Computed values

We ran RPBE//rev-vdW-DF2 on the reaction SiBr* → Br* + Si* on Si-terminated TaSi2(10-12) (remark: not checked against measurements) and found that its ΔrE for separately adsorbed species is -0.07 eV.
We ran HSE06 ΔSCF on r2SCAN+rVV10 geometries on a C atom (bonded to 2 H, C and Pd; one of 2 alike) of gaseous (allyl)(cyclopentadienyl)palladium (PdCp(allyl)) (isolated molecule) (remark: its lab check passed, but lacked some of these elements) and found that its C 1s photoelectron peak position on a vacuum-referenced binding-energy scale calibrated with one experimental line is 290.00 eV and its C 1s XPS peak shift in binding energy, referenced to C with 4 bonded H neighbours in CH4 vapour is -0.84 eV.
When a Ga atom (neighbours O at 1.81, 1.84, 1.84 and 1.91 Å; nearest metal In at 2.93 Å; 2.99 Å from the defect) at interstitial H (charge 0; as H on metal; nearest metals Zn at 1.8 Å, Zn at 2.7 Å, Ga at 3.0 Å, Ga at 3.3 Å and Ga at 3.3 Å) in non-crystalline InGaZnO4 is calculated with r2SCAN (remark: a learned potential made the glass; this form is never the stable one in HSE06), the s-orbital spin population in the atom's PAW sphere is -0.001 electrons, the np↑ − np↓ within the atomic PAW sphere is -0.002 electrons and the net spin of d character in the atom's projector augmented-wave sphere is 0.000 electrons.
When GeCl4 adsorbed on the clean C54 TiSi2(001) surface (coverage 0.64 per nm², reacted: split into Ge (on Si) and 4 × Cl (on Ti), 4 Ge-Cl bonds opened) is calculated with optB88-vdW (remark: the thin slab distorts; the surface is metastable, as it has a lower form), the closest bonding distance of adsorbate Cl to surface Ti is 2.26 Å.
We ran r2SCAN ΔSCF on an In atom (with a share of the trapped electrons; neighbours O at 2.07, 2.18, 2.21 and 2.30 Å; nearest metal In at 2.97 Å; 4.66 Å from the defect) at interstitial H (charge -1; as a hydroxyl; nearest metals In at 2.4 Å, In at 2.5 Å, In at 2.6 Å, In at 2.8 Å and In at 3.1 Å) in amorphous In2O3 (remark: not checked against measurements; a learned potential made the glass; the structure isn't a minimum in HSE06; metals trap two of the electrons, and in HSE06 such forms are almost never as stable as charge +1; includes a lasting rearrangement of the glass; without the cell's charged background, about 0.2 eV higher per unit of positive charge) and found that its core-electron binding energy shift ΔCEBE of In 3d from the In mean in the defect-free film is -0.09 eV.
We ran PBEsol (partly with r2SCAN force constants) + T-matrix and Boltzmann transport on W on the Ga site in monoclinic Ga2O3 (octahedral Ga site, charge +3, no free-carrier scattering, 1e20 defects/cm³) (remark: the same calculation in r2SCAN missed its lab check on dopants that give free carriers; the defect's scattering is probably a little low; the change in the bonds probably reaches beyond the atoms calculated) and found that its mode-averaged phonon-defect scattering rate at 1.5 THz with only the interatomic force constants (IFCs) perturbed is 150 ns⁻¹, its mode-averaged phonon-defect scattering rate at 2 THz with only the interatomic force constants (IFCs) perturbed is 230 ns⁻¹, its mode-averaged phonon-defect scattering rate at 3 THz with only the interatomic force constants (IFCs) perturbed is 160 ns⁻¹, its mode-averaged phonon-defect scattering rate at 4 THz with only the interatomic force constants (IFCs) perturbed is 130 ns⁻¹ and its mode-averaged phonon-defect scattering rate at 6 THz with only the interatomic force constants (IFCs) perturbed is 130 ns⁻¹.
When the As vacancy at the As core of the 90° Shockley partial in GaAs (space group F-43m) (Burgers vector 1/6⟨112⟩, line along ⟨110⟩, glide plane (111), core structure: glide set, with the double-period reconstruction, one defect per 16.0 Å of line) is calculated with HSE06 on r2SCAN geometries (remark: the same calculation in r2SCAN missed its lab check in Si; includes the potential of a charged line, which depends on the cell; a neighbour fills the vacancy at the core or in the bulk), the defect–dislocation interaction energy, attraction counted as positive, Fermi energy 0.25 eV above the valence band edge is 1.48 eV and the defect–dislocation interaction energy, attraction counted as positive, Fermi energy 1.11 eV above the valence band edge is 3.12 eV.
When B on the Si site paired with a N vacancy in β-Si3N4 (charge +1, spin 1/2, on the N site with 3 Si at a mean 1.73 Å, about Cs symmetry, nucleus: B with 3 N at 1.47 to 1.50 Å, part of the defect, 3.67 Å from the atom with the most spin) is calculated with DD-PBE0 on HSE06 geometries (remark: this charge is never the stable one), the ¹¹B Fermi contact term A_iso is -0.02 MHz, the ¹¹B anisotropic hyperfine constant b (A∥ = a + 2b) is 0.60 MHz, the ¹¹B nuclear quadrupole coupling eQV_zz/h is 3.41 MHz and the Voronoi spin population of the atom is 0.016 electrons.
We ran ωB97M-V//ωB97X-D3(BJ) on gaseous AlFCl (name: chlorofluoroaluminium) and found that its Al 3s component of the MO emptied upon vertical ionization is 54 %, its Al 3p component of the MO emptied upon vertical ionization is 18 %, its Cl 3p component of the MO emptied upon vertical ionization is 15 %, its F 2p component of the MO emptied upon vertical ionization is 6 %, its weight of the vertical-ionisation hole orbital outside the span of the occupied free-atom shells is 6 % and its r.m.s. radius of the orbital that loses an electron on vertical ionisation is 1.7 Å.
We ran r2SCAN+rVV10 on rescaled r2SCAN geometries on the bound vacancy–chlorine pair in W (space group Im-3m) (Cl next to 9 W) (remark: not checked against measurements) and found that its Eb of interstitial Cl to the vacancy (no ZPE, Eb > 0 for attraction) is 7.65 eV and its energy released when the vacancy captures an interstitial Cl atom (positive if exothermic, with r²SCAN zero-point correction) is 7.70 eV.
When the gas-phase dissociative ionization e⁻ + LaI3 → LaI2 + I⁺ + 2 e⁻ is calculated with ωB97M-V//ωB97X-D3(BJ) (remark: not checked against measurements; includes a large, rough spin-orbit shift), the thermochemical threshold at 0 K is 14.22 eV.
We ran PBEsol on HSE06 geometries on an O vacancy in ordered Hf0.5Zr0.5O2 (space group Pc) (polar orthorhombic phase, Hf and Zr in alternate (001) planes, charge +1, spin 1/2, on the O site with 1 Hf and 2 Zr at a mean 2.11 Å, about C1 symmetry, nucleus: Hf with 7 O at 2.04 to 2.27 Å, 6.48 Å from the atom with the most spin) (remark: the isotropic part lacks core polarization) and found that its ¹⁷⁷Hf Fermi contact hyperfine interaction is 17.6 MHz and its dipolar ¹⁷⁷Hf hyperfine coupling constant T (A∥ = a_iso + 2T) is 0.51 MHz.
We ran r2SCAN on Hf vacancy migration in HfB2 (space group P6/mmm) (self-diffusion) and found that its relaxation volume in the lowest-energy state is -3.1 Å3 and its transition-state relaxation volume is 3.5 Å3.
When the gas-phase reaction Al(NH2)2(NMe2) → Al(NH2)2 + NMe2 is calculated with r2SCAN-D4//PBE0-D3(BJ) (remark: not checked against measurements), the bond-breaking enthalpy at 298 K is 354.8 kJ mol⁻¹.
When MoCl5 adsorbed on a full inhibitor layer of pivalic acid (bound by tBuCOOH + OH* → C5H9O2* + H2O; 2.8 per nm²) on amorphous SiO2 with 4.1 OH/nm² (1.45 nm² cell, gas at 10 Pa) is calculated with transition-state theory on HSE06-D3(BJ)//r2SCAN+rVV10 (remark: not checked against measurements; one patch of a glass that a learned potential made; the slab has a lower form; with estimated vibrations), the common logarithm of the fraction of sites occupied by the intact molecule at equilibrium at 400 °C, disregarding reactions is -6.7.
We ran G0W0@r2SCAN + r2SCAN relaxation energies on a Pd interstitial in anatase TiO2 (remark: a lower state may be missing; less sure for a partly filled d or f shell; the host's gap is unsure; not converged with the cell's size; not checked against measurements) and found that its (+/0) donor level above the valence band is 3.18 eV.
When Al(N(CH3)2)2(acac) adsorbed on Al-terminated RuAl(100) (acac: acetylacetonate) is calculated with r2SCAN+rVV10//rev-vdW-DF2 (remark: the same calculation in rev-vdW-DF2 missed its lab check on binding energies), the harmonic ΔG_ads at 200 °C, 10 Pa is -1.72 eV, the harmonic ΔG_ads at 300 °C, 10 Pa is -1.35 eV and the harmonic ΔG_ads at 400 °C, 10 Pa is -1.00 eV.
We ran harmonic transition-state theory on optB88-vdW//rev-vdW-DF2 on adsorbed NbCl2 + adsorbed H → adsorbed NbCl + adsorbed HCl on Si-terminated NbSi2(10-12) (remark: the same calculation in rev-vdW-DF2 missed its lab check on barriers; the surface itself rearranges) and found that its log10 of the forward reaction rate per site in s⁻¹ at unit coverages and 200 °C is -3.0, its log10 of the forward reaction rate per site in s⁻¹ at unit coverages and 300 °C is 0.1 and its log10 of the forward reaction rate per site in s⁻¹ at unit coverages and 400 °C is 2.2.
We ran optB88-vdW//rev-vdW-DF2 on CH3CHCHC adsorbate on Al-terminated γ-TiAl (110) (remark: the same calculation in rev-vdW-DF2 missed its lab check) and found that its formation energy ΔEf with respect to gaseous CH4 and H2 is 3.47 eV.
We ran r2SCAN-D4//ωB97X-D3(BJ) on gaseous HfCp2(OMe) (name: bis(cyclopentadienyl)(methoxo)hafnium) (remark: not checked against measurements) and found that its ionisation energy (vertical) is 5.59 eV and its AIE is 5.52 eV.
When [In(C2H3O2)(H2O)5]2+ = [In(C2H3O2)(OH)(H2O)4]+ + H+ (aqueous) (ligand, in any protonation state: acetate) is calculated with PBE0-D3(BJ)/SMD//B3LYP-D4 with no outer waters and a literature proton hydration energy (remark: the same calculation in ωB97M-V/SMD missed its lab check; the method's mean absolute error on like measurements is 4.1 log units), the ionisation constant pKa at 25 °C is 2.6.
We ran PBEsol on a single Mo adatom on Mo(110) with In in a quarter of its top layer (remark: not checked against measurements; the added element's arrangement is assumed) and found that its lowest hopping diffusion barrier is 1.841 eV and its adatom–substrate atom exchange barrier is 2.174 eV.
When an O atom (bonded to 2 Ga and 1 Zn; 3.92 Å from the defect) at an O vacancy (charge 0; the missing O was bonded to 3 Ga; nearest metals Ga at 1.4 Å, Ga at 1.6 Å, Ga at 2.3 Å, Ga at 3.4 Å and Zn at 3.4 Å) in amorphous oxide of Ga and Zn in the atomic ratio 2:1 is calculated with LAK on r2SCAN geometries (remark: such values missed their lab check; a learned potential made the glass), the electric quadrupole coupling constant C_Q of the O-17 nucleus is 5.73 MHz.
When wurtzite AlN doped with 25% Sc on the cation sites, with the dopants aligned in continuous columns along the c axis (stress-free, Al36Sc12N48 cell) is calculated with r2SCAN (remark: the same calculation in r2SCAN+rVV10 missed its lab check), the ε∞,⊥ is 4.79 and the high-frequency relative permittivity ε∞ along c is 4.97.
We ran RPBE//rev-vdW-DF2 on the reaction SiH3OC(CH3)(CHC(CH3)(O))* → acac* + SiH3* on Ir(211) (acac: acetylacetonate) (remark: the path may rise further; the barrier may be far too high, as the path may not begin at the reactant's lowest pose; it probably has a faster way to split; only an estimate, as no saddle converged; a reactant or product has no intact minimum; further bonds break past the saddle) and found that its transition-state energy referenced to the vapour-phase reactant is -0.69 eV.
We ran r2SCAN on P substituting for Ni at the NiAl(110)/Si-terminated 3C-SiC(111) coincidence interface (one solute atom per 1.16 nm², matched at 10:14 surface cells, rotated by 10.9°, SiC strained by 1.4% and -0.6%) (remark: not checked against measurements; an idealized interface, with no sites tried inside the SiC; includes a transfer of charge that parted faces wouldn't have) and found that its energy change on moving a substitutional solute atom from bulk NiAl to the SiC fracture surface is -3.20 eV.
We ran r2SCAN on C on the Al site paired with N on the O site in α-Al2O3 (space group R-3c) (charge 0, C1 symmetry, atom: the defect's C, with 1 N and 2 O as neighbours) and found that its on-site force constant along the stiffest axis (all other atoms fixed) is 70.3 eV/Å², its second-largest eigenvalue of the single-atom Hessian (all other atoms frozen) is 44.7 eV/Å² and its self-force constant along the softest principal axis with the rest of the lattice frozen is 23.6 eV/Å².
When MoSi2 (C11b), (1 1 10)[1-10] symmetric tilt grain boundary is calculated with r2SCAN (remark: not checked against measurements), the ideal work of separation is 2.96 J/m^2.
We ran RPBE//r2SCAN+rVV10 on the reaction Ru(EtCp)2 → Ru(EtCp)* + EtCp* (Ru(EtCp)2 = bis(ethylcyclopentadienyl)ruthenium) on H-covered Ru(0001) (1 ML, fcc sites) (1.01 nm² cell) (remark: not checked against measurements) and found that its energy change of reaction from isolated reactants to adsorbed products is 2.29 eV.
When an isolated pair of neutral Cr and Se atoms (lowest electronic state found, relative to the separate atoms) is calculated with scalar-relativistic MP2 (remark: not checked against measurements), the interatomic potential energy U(r) at r = 0.4 Å is 2661.7 eV, the interatomic potential energy U(r) at r = 0.45 Å is 1850.6 eV, the interatomic potential energy U(r) at r = 0.5 Å is 1327.6 eV, the interatomic potential energy U(r) at r = 0.6 Å is 745.1 eV, the interatomic potential energy U(r) at r = 0.7 Å is 452.1 eV and the interatomic potential energy U(r) at r = 0.8 Å is 280.2 eV.
We ran rev-vdW-DF2 on H adatom overlayer on Si/Ti-terminated Ti5Si3(0001) (1.44 nm² cell) and found that its average QTAIM (Bader) charge per adsorbate at 23.6 nm⁻² is -0.57 e.
We ran rev-vdW-DF2 on CH3CH2CH2CH3 adsorbed on Si-terminated ZrSi2(021) (axes c < a < b) and found that its ΔZPVE on adsorption is 0 eV, its sum of net atomic Bader charges over the adsorbate is -0.07 e, its adsorbate-induced work function change, one adsorbate per 0.92 nm² is -0.15 eV and its wavenumber of the stiffest harmonic adsorbate mode is 2996 cm⁻¹.